DFT results

DFT-LDA run on tetragonal Y3Ag2In(101) (space group P4/mmm), film thickness 13.7 Å finished: electron work function = 3.67 eV